First-principles data

crystal & system & theory & remark & decadic logarithm of the uptake rate ratio r(Mo(110))/r(SiO2) at 250 °C & decadic logarithm of the uptake rate ratio r(Mo(110))/r(SiO2) at 400 °C & decadic logarithm of the uptake rate ratio r(Mo(110))/r(SiO2) at 550 °C \\
\hline
pristine Mo(110) compared to a-SiO2 with a surface OH density of 4.1 per nm² & initial uptake of TaCl5 after the inhibitor aniline (100 Pa; a full layer wherever it stays), partial pressure of the precursor: 10 Pa & transition-state theory on r2SCAN+rVV10 (no better than guessing on published processes) & this method missed its lab check on sticking probabilities; first steps on ideal surfaces, not a film's selectivity; one patch of a glass that a learned potential made; the slab has a lower form; this approach missed its lab check on selectivity & -7.2 & -6.5 & -5.9 \\